Simulation summary

- columbite titanium dioxide, Ti-site Re, 1 of 8 replaced: mBEEF net μ_spin per cell 3 μB, max. atomic spin moment ms 2.255 μB